DFT results

Mg$_2$AgAu$_3$ (P4/mmm) by r2SCAN meta-GGA -> silver 4d occupation number per atom 9.9, E$_F$-referenced center of mass of the occupied Ag 4d partial DOS -4.63 eV, gold 5d occupation number per atom 9.8, E$_F$-referenced center of mass of the occupied Au 5d partial DOS -4.79 eV
Rb$_2$SrPbF$_6$ (Fm$\bar{3}$m) by r2SCAN meta-GGA -> fluorine 2p occupation number per atom 5.7, DOS-weighted average of E − E$_{VBM}$ over occupied F 2p states -2.79 eV